According to PBE0-D3(BJ)//ωB97X-D3(BJ), the gas-phase reaction WF6 + SiCl(OSiH3)3 → WClF5 + SiF(OSiH3)3 (second reactant: a molecular model of a chloride; surface modeled: silica) (remark: not checked against measurements) has an enthalpy of activation at 298 K (singlet pathway, from separated reactants) of 121.4 kJ/mol.
At the r2SCAN-D4//PBE0-D3(BJ) level, the gas-phase reaction V(OiPr)4 + NH3 → V(NH2)(OiPr)3 + iPrOH (remark: not checked against measurements; the barrier from the reactants' complex may be much higher) shows a single-step enthalpy barrier at 298 K from separated reactants of 56.9 kJ/mol.
At the r2SCAN-D4//PBE0-D3(BJ) level, the gas-phase reaction Ge(OMe)4 + NH3 → Ge(NH2)(OMe)3 + MeOH (remark: not checked against measurements; the barrier from the reactants' complex may be much higher) shows a single-step enthalpy barrier at 298 K from separated reactants of 53.7 kJ/mol.
At the ωB97M(2)//PBE0-D3(BJ) level, the gas-phase reaction P(iPr)3 → PH(iPr)2 + propene (remark: not checked against measurements) shows a one-step enthalpy of the transition state relative to the reactants at 298 K of 301.2 kJ/mol.